Calculated properties

Within LDA (VWN), SnO (Pmn2_1) is found to have a hole eff. mass (directional harmonic avg.) of 0.745 m_e.

Within GFN1-xTB (tight binding), anatase (TiO2) (remark: doubtful) is found to have a hole eff. mass (directional harmonic avg.) of 1.204 m_e. In experiments on TiO2 (I41/amd), the hole mass is 0.8 m_e (anatase, 298 K).

Within DFT-PBE, chalcostibite CuSbS2 (biaxial ε∥ = +0.8%, (001) plane) is found to have a hole eff. mass (directional harmonic avg.) of 2.503 m_e, an E_strained − E_unstrained of 0.653 meV per atom and an average in-plane stress (σxx + σyy)/2 (tensile > 0) of 0.692 GPa.

Within WC, TiZrS4 (P3m1) (ε_[11-20] = +0.75%, uniaxial) (remark: doubtful: the gap is so narrow that the bands may be inverted) is found to have a hole eff. mass (directional harmonic avg.) of 0.541 m_e.

CdHgBeTe3 (P3m1) (+1.5% uniaxial strain along [1-100]) was studied in PBE+D3(BJ), where its hole eff. mass (directional harmonic avg.) equals 0.131 m_e, its E_strained − E_unstrained equals 0.823 meV per atom and its uniaxial stress (+ tensile, − compressive) equals 0.612 GPa.

LiLaHfTiO6 (F-43m) (at 10 GPa) was studied in DFT-PBE (remark: doubtful), where its hole eff. mass (directional harmonic avg.) equals 1.417 m_e.

Within DFT-PBEsol, Zn2Sn2P3As (C2) (biaxial ε∥ = -1%, (010) plane) is found to have a hole eff. mass (directional harmonic avg.) of 0.115 m_e, an E_strained − E_unstrained of 1.626 meV per atom and an average in-plane stress (σxx + σyy)/2 (tensile > 0) of -1.072 GPa.

Mg2SnGeO6 (R3) (biaxial ε∥ = +1%, (0001) plane) was studied in DFT-PBE, where its hole eff. mass (directional harmonic avg.) equals 2.041 m_e, its E_strained − E_unstrained equals 2.294 meV per atom and its average in-plane stress (σxx + σyy)/2 (tensile > 0) equals 3.650 GPa.

Within DFT-r2SCAN, KBiTi2O6 (Pmm2) (remark: doubtful) is found to have a hole eff. mass (directional harmonic avg.) of 1.528 m_e.

3C-SiC (ε_[110] = +2%, uniaxial) was studied in PW91, where its hole eff. mass (directional harmonic avg.) equals 0.490 m_e, its E_strained − E_unstrained equals 5.615 meV per atom and its uniaxial stress (+ tensile, − compressive) equals 8.554 GPa. In experiments on unstrained SiC (3C, F-43m), the hole mass is 0.45 m_e.

Within DFT-PBEsol, Ga2PAs (Cmm2) (ε_[100] = -2%, uniaxial) is found to have a hole eff. mass (directional harmonic avg.) of 0.148 m_e, an E_strained − E_unstrained of 3.616 meV per atom and a uniaxial stress (+ tensile, − compressive) of -2.634 GPa.

Within DFT-r2SCAN, ZnInGaTe4 (C2) (biaxial ε∥ = +1.5%, (001) plane) is found to have a hole eff. mass (directional harmonic avg.) of 0.253 m_e, an E_strained − E_unstrained of 2.915 meV per atom and an average in-plane stress (σxx + σyy)/2 (tensile > 0) of 1.017 GPa.

Ca3AsSb (Pmm2) (biaxial ε∥ = -1%, (001) plane) was studied in vdW-DF-cx (remark: doubtful), where its hole eff. mass (directional harmonic avg.) equals 0.620 m_e.

AgNbS3 (R3c) was studied in DFT-PBEsol (remark: doubtful: the gap is so narrow that the bands may be inverted), where its hole eff. mass (directional harmonic avg.) equals 0.787 m_e.

Within DFT (LDA), tetragonal GeS2 (I-42d) (biaxial ε∥ = -1%, (110) plane) is found to have a hole eff. mass (directional harmonic avg.) of 0.510 m_e, an E_strained − E_unstrained of 0.815 meV per atom and an average in-plane stress (σxx + σyy)/2 (tensile > 0) of -0.603 GPa.

Pb2TiSnO6 (P4/mmm) was studied in DFT-r2SCAN, where its hole eff. mass (directional harmonic avg.) equals 0.515 m_e.